Computed values

Sr2Ta2O7 in Fd-3m
functional: r²SCAN
magnetization M: 0.00 μ_B/atom